Calculations on a surface N atom (bonded to 2 H and 2 Si; donating an H bond to O; 1.0 Å below the adsorbate-free surface's top heavy atom) beside reacted hexafluoroacetylacetone (enol) (split into C5HF6O2 (with no bond to the surface) and H (on N)) on a-Si<sub>3</sub>N<sub>4</sub> surface at coverages of 4.3 nm⁻² for NH<sub>2</sub> and 4.3 nm⁻² for NH (coverage 0.86 per nm²) with r²SCAN+rVV10 (remark: one small patch, and a learned potential made the glass; the surface is metastable, as it has a lower form; other products may be lower) yield a N-H bond length (min) of 1.02 Å, a maximum bond distance r<sub>max</sub>(N–H) of 1.04 Å, a N-Si bond length (min) of 1.83 Å, a maximum bond distance r<sub>max</sub>(N–Si) of 1.85 Å and a H-bond distance between its own H and the accepting O atom of 1.77 Å.